Simulation summary

[HSE06] V2MoO8 [Cmm2]: calculated energy gap = 2.23 eV
[LDA] ZrS2 [R-3m], on the lattice of ZrSe2: calculated energy gap = 1.09 eV; vs expt.: ZrS2 (P-3m1): band gap 1.68 eV (n-type)
[HSEsol] AuInS2 [Pmn21]: calculated energy gap = 0.00 eV
[HISS+SOC] AlBNAs [Pmm2]: calculated energy gap = 0.00 eV